Computed values

Task: estimate the r²SCAN result for tetragonal MnAl$_{3}$N$_{4}$ (#115).
Answer: G 102 GPa and Young's modulus (Y) 261 GPa

Q: What does r²SCAN give for VC7S2 (P3)?
A: The ΔH$_{f}$ is -0.31 eV/atom.

Q: What does r²SCAN+U+rVV10 give for monoclinic Cu$_{3}$SnO$_{4}$ (#12)?
A: The net magnetic moment μ is 0.00 μ_B/atom.

Task: estimate the r²SCAN+rVV10 result for spinel MgAl$_{2}$Se$_{4}$(311) surface.
Answer: specific surface energy 0.68 J/m^2

Task: estimate the r²SCAN+rVV10 result for triclinic MnGeS$_{3}$ (#2).
Answer: density 3.54 g/cm3, signed distance to the hull of all other phases (positive above) 39 meV per atom and crystal binding energy relative to isolated atoms 4.01 eV/atom

Q: What does r²SCAN+U give for Ti3SiO8 (P21/c)?
A: The computed bandgap energy is 2.22 eV.

Q: What does HSE06 give for monoclinic KLaReTcO$_{6}$ (#12)?
A: The atomic volume is 12.4 A^3/atom.

Task: estimate the r²SCAN result for tetragonal Ca$_{3}$Co$_{5}$Al$_{2}$Si$_{5}$ (#107).
Answer: net magnetic moment μ 0.00 μ_B/atom

Task: estimate the HSE06 result for orthorhombic Ra$_{2}$RhO$_{5}$ (#62).
Answer: computed minimum direct energy gap 1.62 eV

Task: estimate the r²SCAN+rVV10 result for monoclinic TiCoNi$_{2}$Sb$_{4}$ (#10).
Answer: atomic volume 18.2 A^3/atom

Q: What does PBEsol+DMFT at 600 K give for tetragonal spinel Cu$_{2}$GeO$_{4}$ (double counting: following, bands: pbesol, kelvin: 600)?
A: The spectral weight on magnetic ions normalised to the total at the poorer edge of the DMFT energy gap, assigned 0 if there is no gap or a broad band sets it is 48 %.

Q: What does r²SCAN+rVV10 give for rhombohedral Rb$_{2}$LiSc$_{3}$S$_{6}$ (#160)?
A: The density is 3.10 g/cm3, the signed distance to the hull of all other phases (positive above) is 31 meV per atom and the crystal binding energy relative to isolated atoms is 4.85 eV/atom.